| crystal | symmetry | system | theory | electron affinity χ [eV] |
|---|---|---|---|---|
| (010) ordered BiSbSe1.5Te1.5 surface | Cm, No. 8 | 6.3-Å-thick slab | PBE+D3 | 4.2 |